First-principles data

Within HSE06 with spin–orbit coupling, electrons in SiO2 (Cmc21) is found to have a Seebeck coefficient at 600 K (doping 1e+18 per cm³) of -515 μV/K, a Seebeck coefficient at 600 K (doping 1e+19 per cm³) of -319 μV/K and a Seebeck coefficient at 600 K (doping 1e+20 per cm³) of -138 μV/K.

Cu2FeSiS4 (Pmn21) was studied in r2SCAN and HSE06, where its electronic permittivity equals 6.49, its ionic permittivity equals 1.67, its refractive index equals 2.55, its birefringence equals 0.091, its reflectance below the gap equals 0.190 and its electronic polarisability equals 22.1 Å³ per formula unit.